ZrS$_2$/SiH bilayer; r²SCAN+rVV10 (remark: unreliable, as it has next to no gap); areal binding energy: 8.66 meV/Å²; interface spacing: 2.66 Å; interface dipole energy: 0.0407 eV
Ca$_3$Pt/a-HfSiO$_4$ gate stack; r²SCAN (remark: a learned potential made the glass; this method failed a lab check: effective work function on HfO₂); effective work function (EWF): 3.73 eV
Ge$_{15}$O$_{32}$Pb(100) [Cmmm]; r²SCAN; specific surface energy: 1.17 J/m²
Gd on BAs(001); r²SCAN; interface energy: -2.10 J/m²
Fm$\bar{3}$m NaBr(100) on top of R$\bar{3}$m CuAlO$_2$(01$\bar{1}$2); r²SCAN+rVV10 with HSE06 band edges; band offset VBM(NaBr) − VBM(CuAlO$_2$): -1.38 eV; band offset CBM(NaBr) − CBM(CuAlO$_2$): 0.457 eV
NiCuAl3 [P3m1]; r²SCAN; magnetic moment: 0.00 μB/atom
Be$_2$CoHoNi$_2$ [Cmmm]; r²SCAN; relative mass increase Δm/m$_0$ for the first Mg uptake step: 5.4 %
Im$\bar{3}$m Li(110)/P6/mmm SrAg$_5$(0001) interface, coincidence cell 2; r²SCAN+rVV10; W$_{sep}$: 1.69 J/m²; shortest nearest-neighbor distance across the interface: 2.52 Å; Φ(Li) − Φ(SrAg$_5$): -0.913 eV
Pnma TiSi(110)/F$\bar{4}$3m BeSe(110) interface; r²SCAN+rVV10 (remark: this method failed a lab check: work of separation); W$_{sep}$: 1.03 J/m²
β-Ga0.5Al1.5O3/β-Ga0.75Al1.25O3 interface, coherently strained to (001)-oriented β-Ga0.75Al1.25O3; a dielectric-dependent hybrid with spin–orbit coupling; band offset CBM(β-Ga0.75Al1.25O3) − CBM(β-Ga0.5Al1.5O3): -0.184 eV; computed band gap of β-Ga0.5Al1.5O3: 6.97 eV; computed band gap of β-Ga0.75Al1.25O3: 6.70 eV
P-4m2 CdZnTe2(100) [zincblende (110)] on Pnma CaZrO3(100); r²SCAN+rVV10; W$_{sep}$: 0.516 J/m²; shortest nearest-neighbor distance across the interface: 2.21 Å; interface dipole potential: 0.790 eV
Fm$\bar{3}$m CdF$_2$(111)/P$\bar{3}$m1 SrMg$_2$As$_2$(0001) interface; r²SCAN+rVV10; W$_{sep}$: 0.989 J/m²; shortest nearest-neighbor distance across the interface: 1.94 Å; interface dipole potential: 0.872 eV